DFT results

With r2SCAN, we obtain for Ni₃Mg₂As (R3̄m) a density of electronic states g(E) within roughly 0.4 eV on either side of the Fermi level of 0.473 states/eV per atom.
Calculations on S at the O position in IrCaSr₃O₆ (R3̄c) (1 out of 24) with r²SCAN+D3(BJ) yield a M_tot per cell of 4 μ_B and a max. atomic spin moment m_s of 0.534 μ_B.
Calculations on the (110) surface of InGa2Sb3 (Cmc21) (4.3 Å film) with HSE06 yield an average distance from each atom to its closest neighbor of 2.642 Å, a distance between the top and bottom atomic planes of the slab of 3.546 Å and a separation of the closest pair of atoms of 2.611 Å.
With HSE12s, we obtain for K at the Zr position (site 1 of 4) in Zr₅Te₆ (P3̄m1) (1 out of 15) a density of electronic states g(E) within roughly 0.4 eV on either side of the Fermi level of 0.528 states/eV per atom.
With r2SCAN, we obtain for Co at the Sn position in chalcopyrite SnZnAs₂ (I4̄2d) (1 out of 10) a M_tot per cell of 1.046 μ_B and a max. atomic spin moment m_s of 1.321 μ_B.
Calculations on the Ta₃Se₄ (112̄0) surface (P6₃/m) (10.0 Å thick film) with PBEsol yield a density of electronic states g(E) within roughly 0.2 eV on either side of the Fermi level of 0.556 states/eV per atom.
Calculations on InSbS (Cm) with rev-vdW-DF2 yield an electron effective mass m* of 0.18 m₀.
Calculations on Mo at the Ti position in NiCo₃Ti₂ (R3̄m) (1 out of 8) with PBEsol yield a substitution energy of 1.09 eV.
Calculations on the (101) surface of Rb2OsO4 (I-42m) (15.2 Å film) with r2SCAN yield a computed electronic band gap of 1.49 eV.
Calculations on Cu substituting for Zn in ZnV2O4 (I41/amd) (1 in 4) with r²SCAN+D3(BJ)-ATM (remark: not the ground state) yield a density of electronic states g(E) within roughly 0.4 eV on either side of the Fermi level of 0.499 states/eV per atom, a spin polarization P close to the Fermi level of 99.54 %, a M_tot per cell of 15 μ_B and a max. atomic spin moment m_s of 1.561 μ_B.
In the lab, Gd2Cl3 (C2/m) shows a band gap of 0.85 eV (electrical measurements). In the lab, Gd2Cl3 (phase not stated) shows an ordered moment of 5.5 μB (single crystal, for Gd, Gd1 site (octahedra bases), not saturated at 14.5 K, neutron diffraction). With HSE06, we obtain for Gd2Cl3 (C2/m) a computed largest gap near E_F of 0.769 eV, a computed HOMO-LUMO energy gap ΔE_HL of 0.769 eV and a max. atomic spin moment m_s of 7.040 μ_B.
Calculations on F at the H position (next to 2 K and 4 Rb) in ordered Rb₀.₇₅K₀.₂₅H (Pm3̄m) (1 out of 16) with LDA yield a computed largest gap near E_F of 2.357 eV and a computed HOMO-LUMO energy gap ΔE_HL of 2.357 eV.
With LDA (VWN), we obtain for Cr3Si-type AlNb₃ a density of electronic states g(E) within roughly 0.4 eV on either side of the Fermi level of 1.318 states/eV per atom.
Calculations on ZnSnTe₂ (P6₃mc) with GW (G₀W₀@r²SCAN) yield a computed electronic band gap of 0.62 eV.
Calculations on a neutral Sn-site vacancy (site 2 of 2) in Sn₃Pd₁₂Cr (P4/mmm) (32 atoms per supercell) with r2SCAN yield a density of electronic states g(E) within roughly 0.4 eV on either side of the Fermi level of 0.739 states/eV per atom, a spin polarization P close to the Fermi level of 25.29 %, a M_tot per cell of 6.148 μ_B and a max. atomic spin moment m_s of 3.461 μ_B.
Calculations on the ZrScS (100) surface (P4/nmm) (5.4 Å thick film) with r²SCAN+SOC yield a density of electronic states g(E) within roughly 0.2 eV on either side of the Fermi level of 0.745 states/eV per atom.
With EAM (force field), we obtain for Co2Ag (P-3m1) an incompressibility of 150 GPa.
Calculations on the AuV (010) surface (P2₁/m) (6.9 Å thick film) with HSE06 yield a density of electronic states g(E) within roughly 0.2 eV on either side of the Fermi level of 0.461 states/eV per atom.
With LDA, we obtain for Zn₆Ag₅Au (Cmmm) (remark: doubtful: it includes the strain energy of another functional's geometry) a formation energy per atom of -0.07 eV atom⁻¹.
With r2SCAN, we obtain for a (101) film of Ti3MoCo2 (about 9 Å thick ({310} on the underlying cubic axes), with Ru for the outermost Co) (remark: doubtful) an electron work function of 3.95 eV.
With HSE06, we obtain for a neutral Ba vacancy (next to 7 Ag) in Ba4Ag3Cu (Pmm2) (32-atom cell, from the pure elements) (remark: doubtful: it includes the strain energy of another functional's geometry) an E_f of 1.50 eV.
Calculations on Mg at the In position in BiInAg₄ (F4̄3m) (1 out of 4) with MS0 (remark: doubtful) yield a substitution energy of -0.56 eV.
With r²SCAN+SOC, we obtain for Hg at the Ga position in Al₃Ga₂NiSc₃ (P31m) (1 out of 6) a density of electronic states g(E) within roughly 0.4 eV on either side of the Fermi level of 0.316 states/eV per atom.
Calculations on SnZn₂Ag₂ (P4/mbm) with PET-OMAD-S (machine-learned potential) yield a formation energy per atom of 0.00 eV atom⁻¹.
With HSE06, we obtain for Co at the Li position (site 1 of 3) in TaLi₇O₆ (R3) (1 out of 14) a computed HOMO-LUMO energy gap ΔE_HL of 2.542 eV, a M_tot per cell of 2 μ_B and a max. atomic spin moment m_s of 1.948 μ_B.
Calculations on Ba at the Cs position in ordered Cs₀.₅Rb₁.₅KAs (P3m1) (1 out of 4) with MS1 (remark: doubtful: it includes the strain energy of another functional's geometry) yield a substitution energy of -0.42 eV.
Calculations on the Al₄Ag₅ (100) surface (I4/mmm) (8.7 Å thick film) with vdW-DF3-opt1 (remark: doubtful: it includes the strain energy of another functional's geometry) yield a surface energy σ of 1.14 J/m^2.
With HSE06, we obtain for the Pd₂RhV₂ (110) surface (I4/mmm) (5.7 Å thick film) an electron work function of 4.52 eV.
Calculations on In at the Mg position (13-fold site) in Ag₂RhMg₃ (P4/mmm) (1 out of 12) with r2SCAN yield an a-axis lattice constant of 3.156 Å, a unit cell dimension c of 10.28 Å, a doped-site bond distance d_avg, averaged over the 13 nearest neighbours of 2.929 Å and a per-atom volume change ΔV/V_0 of 1.088 %.
Calculations on W at the Zr position in NbZrSi₂As₂ (P4mm) (1 out of 4) with PBEsol yield a substitution energy of 1.79 eV.
Calculations on a neutral N vacancy (site 2 of 6) in Sc3In2AlN6 (Pm) (48-atom cell, from the pure elements) with PET-OMat-S (machine-learned potential) yield an E_f of 2.54 eV.
Calculations on BaSiSe₃ (C2/m) with r2SCAN yield a computed largest gap near E_F of 2.569 eV and a computed HOMO-LUMO energy gap ΔE_HL of 2.569 eV.